Simulation summary

We ran LDA on Hg substituting for Al (Hg_Al) in iridium aluminum oxide IrAl2O6 (P42/mnm, tetragonal) (1/8 substitution) and found that its average DOS within approximately ±0.4 eV of the Fermi level is 0.434 states/eV per atom.
We ran rev-vdW-DF2 on Hg substituting for Ga in RuPdGaAl (Pmmm) (1 in 8) (remark: doubtful: it includes the strain energy of another functional's geometry) and found that its substitution energy E_sub is 1.7 eV.
When intermetallic Fe5Al3 (Im-3m, cubic) is calculated with r2SCAN, the unit-cell parameter a is 5.845 Å.
When the (101) surface of Cu2Se4Si (I-42m, tetragonal) (9.5 Å thick film) is calculated with WC, the average DOS within approximately ±0.2 eV of the Fermi level is 0.741 states/eV per atom.
When the (11-20) surface of intermetallic TiNb2Ru3 (P-3m1, trigonal) (4.4 Å thick film) is calculated with PBEsol, the specific surface energy is 2.2 J/m^2.
We ran rev-vdW-DF2 on the titanium molybdenum nitride Ti3MoN2 (C2/m, monoclinic) (remark: doubtful: it includes the strain energy of another functional's geometry) and found that its formation energy per atom is -1.2 eV per atom.
When Sb substituting for Cd (Sb_Cd) in chalcopyrite cadmium silicon arsenide (1/8 substitution) is calculated with HSE06 (remark: doubtful: it includes the strain energy of another functional's geometry), the substitution energy E_sub is 2.7 eV.
When intermetallic Nb8Ni (I4/mmm, tetragonal) is calculated with PBEsol, the average DOS within approximately ±0.2 eV of the Fermi level is 0.980 states/eV per atom, the G_VRH is 46.71 GPa, the aggregate Young's modulus Y (VRH) is 129.4 GPa, the elastic stiffness coefficient c11 is 254.3 GPa, the elastic stiffness coefficient c12 is 168.2 GPa and the elastic stiffness coefficient c13 is 144.0 GPa.
We ran SevenNet-l3i5 (machine-learned potential) on RuPt5 (P4/mmm) and found that its softest optical mode frequency at q = 0 (negative if unstable) is 40.95 1/cm.
We ran HSE06 on a neutral In-on-Ni antisite in InNiSn (F-43m) (24-atom cell) and found that its average DOS within approximately ±0.4 eV of the Fermi level is 0.277 states/eV per atom.
When the (001) surface of titanium vanadium oxide TiVO4 (C2/m, monoclinic) (12.3 Å thick film) is calculated with r2SCAN, the magnetic moment per atom is 0.2 μ_B/atom.
When Bi substituting for Sc (site 2 of 2) in Sc6SiSe3S2 (C2/m) (1 in 18) is calculated with MACE-MPA-0 (machine-learned potential), the substitution energy E_sub is 3.9 eV.
We ran PBEsol on MnGa12 (Im-3) and found that its formation energy per atom is 0.0 eV per atom.
We ran r2SCAN on the hafnium molybdenum nitride HfMoN (P3m1, trigonal) and found that its unit-cell parameter a is 3.144 Å and its c is 4.797 Å.
When the (100) surface of potassium sodium cadmium fluoride K2NaCdF6 (I4/m, tetragonal) (9.0 Å thick film) is calculated with r²SCAN+SOC (remark: doubtful: the average over energy may be far from the value at the Fermi level itself, and can even change the other way), the average DOS within approximately ±0.2 eV of the Fermi level is 1.113 states/eV per atom.
When Sr substituting for Ba (Sr_Ba) in rhombohedral barium bismuthate (1/6 substitution) is calculated with MGGAC, the calculated max. energy gap near EF is 0.635 eV and the calculated electronic gap between occupied and empty levels is 0.635 eV.
We ran r2SCAN on the (110) surface of ferrous fluoride (C2/m, monoclinic) (3.7 Å thick film) (remark: not the ground state) and found that its conduction band minimum below the vacuum level is 4.8 eV.
We ran LDA on Sc substituting for Cr (Sc_Cr) in chromium manganese oxide CrMnO4 (Cmcm, orthorhombic) (1/6 substitution) (remark: not the ground state) and found that its total spin magnetic moment of the cell is 27 μB and its largest local spin magnetic moment μ_spin is 4.069 μB.
We ran r2SCAN on a neutral missing In atom (V_In) in francium indium oxide FrInO2 (I-42d, tetragonal) (32-atom host supercell, chemical potentials taken from the elemental phases) and found that its defect formation enthalpy ΔHf is 8.4 eV.
When the (11-20) surface of intermetallic PdNiCu2 (R-3m, rhombohedral) (6.5 Å thick film) is calculated with r2SCAN (remark: doubtful), the E_vac − EF is 4.5 eV.
We ran r2SCAN on La2PdZn (P21/m) and found that its average DOS within approximately ±0.4 eV of the Fermi level is 0.907 states/eV per atom.
When Bi substituting for Zr (Bi_Zr) in a sheet of zirconium niobium selenide ZrNbSe4 (1/6 substitution) is calculated with PBEsol, the substitution energy E_sub is 4.0 eV.
When P substituting for O (site 2 of 2) in Ta2VO6 (P42/mnm) (1 in 24) is calculated with PBEsol (remark: not the ground state), the substitution energy E_sub is 6.2 eV.
When a neutral missing Ni atom (V_Ni) (site 4 of 5) in GeNi5PtSi5 (Pm, monoclinic) (supercell size: 24 atoms) is calculated with r2SCAN, the average DOS within approximately ±0.4 eV of the Fermi level is 0.290 states/eV per atom.
We ran PBEsol+DMFT on the (10-10) surface of intermetallic PtNi3 (R-3m, rhombohedral) (4.5 Å thick film) and found that its calculated E_gap is 0.0 eV.
When the (11-20) surface of intermetallic Ir7Rh2 (P-31m, trigonal) (4.7 Å thick film) is calculated with r²SCAN+D3(BJ)+SOC, the average DOS within approximately ±0.2 eV of the Fermi level is 1.421 states/eV per atom.
When PdNi3B2 (Fmm2) is calculated with r2SCAN, the atomic volume is 9 Å³/atom.
When Cu2GeO3 (Cc) is calculated with r2SCAN, the calculated max. energy gap near EF is 0.334 eV and the calculated electronic gap between occupied and empty levels is 0.334 eV.
We ran MS0 on the (11-20) surface of intermetallic VWAl (P3m1, trigonal) (6.5 Å thick film) (remark: doubtful: it includes the strain energy of another functional's geometry) and found that its specific surface energy is 2.7 J/m^2.
We ran r2SCAN on the (10-10) surface of intermetallic IrNi (R-3m, rhombohedral) (4.6 Å thick film) and found that its specific surface energy is 2.8 J/m^2.
We ran r²SCAN+rVV10 on Sn substituting for Ga (site 2 of 8) in Ga8Se5S3 (P3m1) (1 in 24) (remark: doubtful) and found that its total spin magnetic moment of the cell is 0.250 μB and its largest local spin magnetic moment μ_spin is 0.043 μB.
When a two-dimensional (2D) nanosheet of copper hafnium selenide Cu2HfSe3 (P21/m, monoclinic) (1 ML) is calculated with vdW-DF-C09, the conduction band minimum below the vacuum level is 4.5 eV.